First-principles data

DFT-PBEsol gives a neutral Zn vacancy (site 2 of 3) in CdHgZn3S5 (space group Cm) (30-atom cell, from the pure elements) a formation energy of 3.8 eV.